{"formula": "Rh", "sg": "Fm-3m", "case": "carbon–vacancy complex (C_i–Vac_Rh)", "xc": "RPBE", "remark": "not checked against measurements", "relative formation energy of C (most stable site = 0) [eV]": 1.28}
{"formula": "PtSi", "sg": "Pnma", "case": "rearranged defect that began as C on Pt's site", "xc": "DFT (r2SCAN)", "remark": "not checked against measurements; a lower pair with a displaced host atom isn't counted; the crystal distorts easily, so it may depend on the cell; a host atom left its site as it relaxed", "formation energy relative to the most stable C site in the extreme Pt-rich limit, where a native defect has zero formation energy [eV]": 0.00, "formation energy relative to the most stable C site in the extreme Si-rich limit, where a native defect has zero formation energy [eV]": 0.00, "E_f − E_f,min for C sites at mid-range chemical potentials [eV]": 0.00}